First-principles data

AsGa, complex formed by gallium on the arsenic site and an arsenic-site vacancy, charge 0, spin 1/2, about C1 symmetry, nucleus: As with 4 Ga at 2.40 to 2.51 Å, 3.8 Å from the atom with the most spin by HSE06 hybrid DFT (remark: the isotropic part lacks core polarization; in a test radical the isotropic part was over 25% off the all-electron value) → Fermi contact hyperfine constant of ⁷⁵As 81.2 MHz, ⁷⁵As dipolar hyperfine coupling A_dip (A∥ = A_iso + 2A_dip) 19.4 MHz